Computed values

formula	space group	method	other spins edge below the valence band top [eV]	other spins edge above the conduction band bottom [eV]
La3Fe4CmO12	No. 6	r2SCAN+U	0.04	0.01
YCr4Cm3O12	No. 6	r2SCAN+U	0.07	0.02
GaVF4	No. 15	r2SCAN+U	0.02	1.31
W2O2(PO4)(P2O7)	No. 2	r2SCAN+U	1.97	0.01